First-principles data

At the ωB97M-V/C-PCM//B3LYP-D4 level, the Si–F cleavage reaction of Si(OH)3-F with OH⁻ in water (associative pathway, 4 additional explicit waters, etchant concentration 1 mol/L) (remark: this method missed its lab check; the change with temperature is unreliable) shows a per-bond log10 TST rate (rate in s⁻¹) for 1 M etchant at T = 80 °C of 6.8.

According to PBE0-D3(BJ)/SMD//B3LYP-D4, H3PO4-induced Ga–O cleavage of Ga(OH)2(H2O)–OIn(OH)2(H2O) in the aqueous phase (cluster representing an oxide of In, Ga, Zn or Sn, such as IGZO or ITO) (3 additional explicit H₂O, etchant at 1 mol L⁻¹, path starting with binding of the new group at the metal center) (remark: this method missed its lab check; the metal has fewer neighbors than in many solids, so may react far more easily than its film; the metal may hold too few waters; ωB97M-V's barriers on metals are below measured ones; forms with a further bridge, which can be much lower, were left out) has a per-bond log10 TST rate (rate in s⁻¹) for 1 M etchant at T = 25 °C of 4.4.

According to LC-ωPBE-D3(BJ)/SMD//B3LYP-D4, the aqueous oxidation of the Ge-Ge bond of GeH3-GeH3 (a cluster model of germanium) by peracetic acid (microsolvated by 3 additional waters, 1 mol/L etchant, concerted oxidation) (remark: this method missed its lab check; B3LYP-D4 and ωB97M-V disagree, so the saddle may be misplaced; ωB97M-V's barriers for Ge and SiGe are far above those from measured etch rates) has a per-bond log10 TST rate (rate in s⁻¹) for 1 M etchant at T = 25 °C of -18.8.

At the r2SCAN-D4/SMD//B3LYP-D4 level, the aqueous oxidation of the Si-Si bond of Si(SiH3)2F-SiH3 (a cluster model of silicon) by ClO⁻ (3 further explicit waters, etchant at 1 mol/L, multistep oxidation) (remark: this method missed its lab check; the change with temperature is unreliable; rough, as its top isn't a saddle; only the oxidant's O transfer was searched, and its Cl transfer may be much faster) shows a per-bond log10 TST rate (rate in s⁻¹) for 1 M etchant at T = 80 °C of 6.0.

At the r2SCAN-D4/SMD//B3LYP-D4 level, NH3-assisted hydrolysis of the Si–C bond in Si(OH)F2-CH3 (a low-k organosilicate cluster model) in aqueous solution (associative pathway, 3 additional explicit waters, etchant concentration 1 mol/L) (remark: this method missed its lab check; the change with temperature is unreliable) shows a per-bond log10 TST rate (rate in s⁻¹) for 1 M etchant at T = 80 °C of -7.8.

According to r2SCAN-D4/SMD//B3LYP-D4, the aqueous-phase hydrolysis of the Cd-S linkage by H3O⁺ in the Cd(OH)(H2O)2-SH cluster representing CdS (microsolvated by 3 additional H2O, c(etchant) = 1 mol/L, bond hydrolysis) (remark: this method missed its lab check; the change with temperature is unreliable; the metal has fewer neighbors than in many solids, so may react far more easily than its film; the metal may hold too few waters; ωB97M-V's barriers on metals are below measured ones) has a per-bond log10 TST rate (rate in s⁻¹) for 1 M etchant at T = 80 °C of 5.1 and a per-bond log10 TST rate (rate in s⁻¹) for 1 M etchant at T = 160 °C of 6.5.

At the LC-ωPBE-D3(BJ)/SMD//B3LYP-D4 level, cleavage of the Ti–N bond in Ti(OH)3-NH2 by HO2⁻ in aqueous solution, the O-O bond of the attacking HO2⁻ staying whole, Ti(OH)3-NH2 modelling oxidized Ti nitride surfaces (3 additional explicit H₂O, etchant at 1 mol L⁻¹, path starting with binding of the new group at the metal center) (remark: this method missed its lab check; the change with temperature is unreliable; the metal has fewer neighbors than in many solids, so may react far more easily than its film; the metal may hold too few waters; ωB97M-V's barriers on metals are below measured ones) shows a per-bond log10 TST rate (rate in s⁻¹) for 1 M etchant at T = 80 °C of 9.3.